Simulation summary

1. amorphous Ga8P12Se80: r2SCAN (remark: a learned potential made the glass) static relative permittivity εr 12.4
2. amorphous Ti43Al28Hf15Si14 oxide: r2SCAN (remark: a learned potential made the glass) static relative permittivity εr 15.6
3. amorphous Al0.54Y0.32Sr0.14O1.187N0.162: r2SCAN (remark: a learned potential made the glass) static relative permittivity εr 12.8
4. amorphous Zr75Hf25 oxynitride with 11% N: r2SCAN (remark: a learned potential made the glass) static relative permittivity εr 25.8
5. amorphous In67Ga25Si8 oxide: r2SCAN (remark: a learned potential made the glass) static relative permittivity εr 14.4
6. amorphous Al0.82Si0.18O1.06N0.353: r2SCAN (remark: a learned potential made the glass) static relative permittivity εr 8.55
7. amorphous (Al2O3)0.454(SiO2)0.246(BaO)0.215(Sc2O3)0.085: r2SCAN (remark: a learned potential made the glass) static relative permittivity εr 8.89
8. amorphous (ZrO2)0.486(Al2O3)0.176(La2O3)0.176(TiO2)0.162: r2SCAN (remark: a learned potential made the glass) static relative permittivity εr 20.1